Simulation summary

RPBE predicts that Ti diffusion along the Σ5 (001) twist grain boundary in fcc Ir (remark: the same calculation in r2SCAN missed its lab check) has a segregation energy from the energetically most favorable site in bulk iridium (negative if exothermic) of -0.17 eV.